Task: estimate the r²SCAN result for fassinaite (CO6Pb2S2).
Answer: electron DOS effective mass 1.6 mₑ, Nc at 300 K 5.3e+19 cm⁻³, energy difference between the first and second conduction bands 0.00 eV, mh 0.78 mₑ, valence-band density-of-states effective mass 0.85 mₑ and VB effective density of states at 300 K 2e+19 cm⁻³

Q: What does r²SCAN+U+rVV10 give for cobalt dioxide in C2/m?
A: The magnetic moment per atom is 0.00 μB/atom.

Q: What does r²SCAN give for AgSn2SrZn in I-4m2?
A: The mean Bader atomic volume of strontium is 20.9 Å³, the mean Bader atomic volume of silver is 24.0 Å³, the mean Bader atomic volume of zinc is 19.3 Å³ and the mean Bader atomic volume of tin is 30.7 Å³.

Task: estimate the r²SCAN result for Ge6IrPtS2 in P-1.
Answer: enthalpy of formation -0.27 eV/atom

Q: What does r²SCAN give for Au5Cu4Ni in P4/mmm?
A: The Drude plasma frequency is 6.91 eV, the Fermi-surface rms average of vF is 8.95 ×10⁵ m/s and the interconnect figure of merit ρλ is 9.53 ×10⁻¹⁶ Ω m².

Task: estimate the r²SCAN result for Ta2Si in I4/mcm.
Answer: electric field gradient (EFG) Vzz at tantalum nuclei 10.7 ×10²¹ V/m², Ta quadrupolar asymmetry parameter ηQ 0.05, magnitude of e²qQ/h at the Ta site 819 MHz, max. NQR freq. (Ta) 175 MHz, electric field gradient (EFG) Vzz at silicon nuclei 4.05 ×10²¹ V/m² and Si quadrupolar asymmetry parameter ηQ 0.00

Q: What does r²SCAN give for CrMnFe6 in R-3m?
A: The electric field gradient (EFG) Vzz at chromium nuclei is -0.19 ×10²¹ V/m², the Cr quadrupolar asymmetry parameter ηQ is 0.00, the magnitude of e²qQ/h at the Cr site is 0.704 MHz, the max. NQR freq. (Cr) is 0.352 MHz, the electric field gradient (EFG) Vzz at manganese nuclei is -1.62 ×10²¹ V/m² and the Mn quadrupolar asymmetry parameter ηQ is 0.00.

Q: What does r²SCAN give for FeNiPt3 in C2/c?
A: The μ0M is 0.88 T and the DOS spin polarization at EF is -53 %.